Calculated properties

[G0W0@ωB97X-D3(BJ)//ωB97X-D3(BJ)] gaseous AlH2(NEtMe), name: (ethylmethylamido)dihydridoaluminium: binding energy of occupied level 1, counted from the highest, with levels of like energy grouped = 8.8 eV
[r2SCAN] cubic Al1 Mo3 in Pm-3n, cubic, Cr3Si-type phase, stretched in the [100] direction under uniaxial stress conditions (remark: past the first instability in r2SCAN): energy relative to the unstrained structure at 35% tensile strain = 991.6 meV per atom
[rev-vdW-DF2] clean Rh(111), band of the Rh-O stretch of O bonded to Mo and Rh (one mode per cell) at the reacting site after the step MoO2Cl* → MoO2* + Cl* (earlier: MoO2Cl2 dissociates at its bond to Cl), simulation cell of 1.0 nm² (remark: the product may have lower forms): mean bond length ⟨r⟩ of the stretching bonds = 2.109 angstrom
[transition-state theory on RPBE] a single W adatom on Cu(100) with Pt in a quarter of its top layer (remark: not checked against measurements; the search for paths was incomplete; a lower route may have been missed; a lower site may have been missed; the adatom is metastable, as it's lower once it enters or rearranges the surface; a saddle lies slightly off the traced path; functionals disagree on its spin; the added element's arrangement is assumed; the prefactor is assumed, and may be tenfold off): per-path rate constant for adatom exchange with a surface atom at 25 °C = 1.5e+06 s⁻¹, per-path rate constant for adatom exchange with a surface atom at 100 °C = 3.9e+07 s⁻¹, per-path rate constant for adatom exchange with a surface atom at 250 °C = 1.8e+09 s⁻¹, per-path rate constant for adatom exchange with a surface atom at 400 °C = 1.6e+10 s⁻¹
[rev-vdW-DF2] decomposition of SiH2Cl2* to SiHCl2* + H* over Ni/Si-terminated NiSi(111) in the presence of preadsorbed atomic chlorine (6.9 atoms/nm²), A = 1.16 nm² (remark: this method missed its lab check on clean surfaces' barriers; the layer rearranges into a higher form than its reference, and a lower one may exist): reverse activation barrier from the separately adsorbed products = 0.52 eV
[r2SCAN] Ge vacancy near the interface between SiO2 and relaxed Si0.25Ge0.75(001), z = 3.3 Å into Si0.25Ge0.75, with z = 0 at interface 2, site surrounded by 3 Ge and 1 Si nearest neighbours (remark: one site in one model; a nearby site is lower; a lower state of another sort isn't counted; the same calculation in HSE06 missed its lab check): U_eff (q = 0) = 0.35 eV, U_eff (q = -1) = 0.46 eV, U_eff (q = -2) = 0.40 eV
[RPBE//rev-vdW-DF2] surface reaction N2H4(ads) → 2 NH2(ads) on Mo(110) with C6H6 preadsorbed at a coverage of 1.7 nm⁻², A = 1.75 nm²: activation energy from the adsorbed reactant = 0.22 eV, reverse activation barrier from the separately adsorbed products = 2.77 eV
[HSE06] hexagonal La2O3 in P-3m1, trigonal, La-site Cu (CuLa), charge -1, spin 1/2, about Cs symmetry, nucleus: O with 1 Cu at 2.12 Å and 5 La at 2.63 to 2.94 Å, 2.12 Å from the atom with the most spin: ¹⁷O principal hyperfine coupling constant (smallest in magnitude) = -20.5 MHz, principal component of A(¹⁷O) with the second-largest magnitude = -20.7 MHz, largest-magnitude principal value of the ¹⁷O hyperfine tensor = -71.7 MHz, core-polarization contribution to the ¹⁷O isotropic hyperfine coupling constant = 14.4 MHz
[PBE0-D3(BJ)/SMD//B3LYP-D4] aqueous cleavage of the Sn-O bond of Sn(OH)3-OGa(OH)2(H2O) (a cluster model of an oxide of In, Ga, Zn or Sn, such as IGZO or ITO) by acid hydrolysis with H3O⁺, 3 extra explicit H2O, [etchant] = 1 M, hydrolysis pathway (remark: this method missed its lab check; includes the metal's uptake of water; the metal may hold too few waters; forms with a further bridge, which can be much lower, were left out): reactant-complex free energy at 25 °C, referenced to the free reactants = -63.5 kJ mol⁻¹, ΔGTS relative to the free reactants for Sn–O bond scission at 25 °C = -18.8 kJ mol⁻¹
[r2SCAN] a-InZnO (In:Zn = 1:2), O atom (bonded to 1 In and 3 Zn; 2.11 Å from the defect) at an O vacancy (charge +2; the missing O was bonded to 4 Zn; nearest metals Zn at 2.0 Å, Zn at 2.1 Å, Zn at 2.3 Å, Zn at 2.5 Å and Zn at 3.5 Å) (remark: such values missed their lab check; a learned potential made the glass; includes a lasting rearrangement of the glass): ¹⁷O quadrupolar coupling constant C_Q = 2.57 MHz, electric field gradient asymmetry parameter = 0.15
[r2SCAN+rVV10] Mg-substituted BeO in the zinc blende structure, with a Mg cation site fraction of 50%, fully relaxed Be24Mg24O48 supercell, one special quasi-random structure: effective coordination number (ECN) of Be = 3.9, mean bond length of beryllium atoms = 1.688 angstrom, effective coordination number (ECN) of Mg = 4.0, mean bond length of magnesium atoms = 1.935 angstrom, effective coordination number (ECN) of O = 3.4, mean bond length of oxygen atoms = 1.764 angstrom
[HISS] near-interfacial V_O defect with one H atom added, a-La2O3 on a-SiO2, 0.5 Å into the a-La2O3 from interface 1 (remark: one site in one model; a metastable level in HSE06; includes a wider rearrangement of the stack; the same calculation in HSE06 missed its lab check): (0/-1) charge transition level above the VBM of amorphous La2O3 = 3.58 eV
[r2SCAN] cubic Pt in Fm-3m, cubic, V solute atom at an Pt lattice site, coherent TB on (111),: Bader charge on V at the site closest to the fault plane = 1.48 e, nearest-neighbour distance of V at the site closest to the fault plane = 2.72 angstrom, Q_Bader(V), far from the fault = 1.48 e, distance between V and its closest neighboring atom, far from the fault = 2.718 angstrom, defect relaxation volume away from the fault, in the bulk-like region = -2.5 Å3
[rev-vdW-DF2] atomic H adsorbed on Al-terminated γ-TiAl(110) precovered with 19.0 Ti per nm², 1.37 nm² cell (remark: the surface itself rearranges; the layer rearranges into a lower form than its reference): adsorption-induced work function change = 0.00 eV, ω_max of the adsorbate (harmonic) = 1038 cm⁻¹
[DD-PBE0 on HSE06 geometries] θ-Al2O3 in C2/m, Hf on Al's site next to N on O's site, charge -1, spin 1/2, on the Al site with 6 O at a mean 1.93 Å and the O site with 4 Al at a mean 1.93 Å, about Cs symmetry, nucleus: Hf with 1 N at 2.02 Å and 5 O at 2.04 to 2.29 Å, part of the defect and with the most spin: atomic spin population (Voronoi partitioning) = 0.374 electrons
[PBEsol] W in Im-3m, step along [01-1] (that of faces tilted towards (111)) on the (211) surface, unreconstructed, one layer high (remark: the same calculation in r2SCAN+rVV10 missed its lab check; not converged with the slab's thickness or the k-mesh; depends on the convention for the terraces' area, here their perpendicular projection): step energy per unit length normalized to that of the step along [-111] = 1.33, E_step per unit length (extrapolated to L → ∞ from terrace widths L = 6.4–14.6 Å) = 99.0 meV/Å
[DD-RSH-CAM] cubic ordered ZnSe0.25S0.75 in P-43m, cubic, S-site N (NS), ordered alloy (remark: this method missed its lab check): lowest thermodynamically stable charge state = -1 e
[PBEsol] Cl diffusion along the coincidence interface of Cu(111) with N-terminated wurtzite AlN(000-1), 13:9 heterointerface supercell, azimuthal angle 13.9°, misfit strain of -2.2% and -2.2% accommodated in AlN (remark: the same calculation in r2SCAN missed its lab check; an idealized interface; the cell's two interfaces act on each other across the thin layer): E_segr vs the solute in its ground-state site in bulk Cu (<0 = bound) = -1.59 eV
[r2SCAN+rVV10//rev-vdW-DF2] reaction Al(EtCp)Cl* → Al(EtCp)* + Cl* on Al/Ru-terminated RuAl(110) (remark: the same calculation in rev-vdW-DF2 missed its lab check; an adsorbate's ring lies on the surface, and has nearly left its metal; the slab's lower magnetic state isn't used): activation energy from the adsorbed reactant = 0.50 eV
[HSE06] low quartz (SiO2), O–S defect pair (O(i)–S(O)), charge-state-specific ground-state geometry (remark: not checked against measurements): (0/-2) charge transition level above the VBM at -1.5% hydrostatic volume change = 5.207 eV, (0/-2) charge transition level above the VBM at +1.5% hydrostatic volume change = 5.144 eV, (0/-2) charge transition level above the VBM at +2% biaxial strain in the (001) plane = 5.059 eV, thermodynamic transition level (0/-2) relative to the valence band maximum, uniaxial stress along [100] giving -1% strain, energetically preferred orientation = 5.180 eV, thermodynamic transition level (0/-2) relative to the valence band maximum, uniaxial stress along [100] giving +1% strain, energetically preferred orientation = 5.127 eV
[r2SCAN] amorphous In-Ga-Zn-O (In:Ga:Zn = 2:1:3), O atom (bonded to 2 In and 2 Zn; 3.46 Å from the defect) at an O vacancy holding one H (charge -1; as H on metal; the missing O was bonded to 2 In and 2 Zn; nearest metals Zn at 1.7 Å, In at 1.8 Å, Zn at 2.0 Å, In at 2.4 Å and In at 3.5 Å) (remark: not checked against measurements; a learned potential made the glass; it may ionize in a larger cell; metals trap two of the electrons, and in HSE06 such forms are almost never as stable as charge +1; without the cell's charged background, about 0.2 eV higher per unit of positive charge; with the core hole its sign may differ): O 1s binding energy shift in the initial-state approximation, relative to the O mean in the pristine film = -0.62 eV, initial-state O 1s core-level binding energy shift relative to the same atom in the defect-free structure = -0.15 eV
[PBEsol on HSE06 geometries] 4H-SiC, O–Mg defect pair (OC–MgSi), 4H polytype, charge +1, spin 1/2, on the hexagonal site of C and the quasi-cubic site of Si, about C1 symmetry, nucleus: C with 3 Si at 1.85 to 1.86 Å and 1 Mg at 2.16 Å, with the most spin: isotropic HFCC for ¹³C = 22.1 MHz, dipolar part of the ¹³C hyperfine interaction, (A∥ − A_iso)/2 = 31.0 MHz, atomic spin population (Voronoi partitioning) = 0.332 electrons
[HSE06] beta-Ga2O3 in C2/m, monoclinic, H–Be defect pair (H(i)–Be(Ga)), charge +1, spin 1/2, on the Ga site with 4 O at a mean 1.84 Å, about C1 symmetry, nucleus: Ga with 4 O at 1.82 to 1.87 Å, 3.36 Å from the atom with the most spin: ⁶⁹Ga quadrupole coupling constant = 21.7 MHz, asymmetry parameter η = 0.84, atomic spin population (Voronoi partitioning) = -0.002 electrons, spin-up minus spin-down s occupation in the atom's PAW sphere = -0.001 electrons, integrated p spin density inside the atomic PAW sphere = -0.002 electrons, d-projected spin magnetization within the atom's PAW sphere = 0.001 electrons
[harmonic transition-state theory on rev-vdW-DF2] reaction Ru(EtCp)(dmpd)* → Ru(EtCp)* + dmpd* on Ru(10-15) precovered with 5.9 O per nm², 1.69 nm² cell, dmpd: 2,4-dimethylpentadienyl (remark: this method missed its lab check on clean surfaces' barriers; the layer rearranges into a higher form than its reference, and a lower one may exist; the barrier may be far too high, as the path may not begin at the reactant's lowest pose; the search may have missed a lower arrangement of the layer; may be too fast, as any rise to the separated fragments isn't counted): lg(k_fwd/s⁻¹) at 200 °C = 4.1, lg(k_fwd/s⁻¹) at 300 °C = 5.6, lg(k_fwd/s⁻¹) at 400 °C = 6.7